First-principles data

crystal; system; theory; energy difference ΔE with respect to the Pbcn phase [meV per atom]
tetragonal GeO₂; started as rutile; DFT (PBEsol); -24.46